Simulation summary

Compound, Symmetry, Case, Method, Remark, Work function [eV]
orthorhombic calcium silver nitride Ca₂AgN, "Cmcm, No. 63", "(001) surface plane, thickness t = 7.3 Å", r²SCAN, -, 2.57
β-ZrSi, Cmcm, "(100) surface, 9.3 Å film", r²SCAN, -, 3.98
vanadium rhodium arsenide VRhAs, -, "(100) slab, thickness ~12 Å, P replacing the outermost As atoms", GGA-PBEsol, -, 4.15
BeSiSb2, I-42d, "(110) surface, 6.1 Å film", LAK, doubtful, 5.04
NiZnAl4, I41/amd, "(110) surface, 8.2 Å film", r²SCAN, -, 4.53
Sc2CoSiGe, C2/m, "(001) surface, 8.3 Å film", GGA-PBEsol, -, 3.50
monoclinic platinum telluride PtTe₅, "P2/m, No. 10", "(100) surface plane, thickness t = 10.2 Å", vdW-DF3-opt2, -, 4.96
tetragonal palladium telluride Pd₃Te, "I-4, No. 82", "(110) surface plane, thickness t = 14.4 Å", WC, -, 4.53
tetragonal intermetallic Ta₅W₄Pt, "P4/mmm, No. 123", "(110) surface plane, thickness t = 6.9 Å", SG4, -, 4.73
trigonal intermetallic Ni₂Cu₇, "P-31m, No. 162", "(10-10) surface plane, thickness t = 11.2 Å", DFT-LDA, -, 4.84
orthorhombic Ti₃Ir₂NiIn₂Al, "Amm2, No. 38", "(010) surface plane, thickness t = 12.6 Å", r²SCAN+rVV10, -, 4.49
LiSbS, P21/m, "(010) surface, 15.2 Å film", GGA-PBEsol, -, 4.28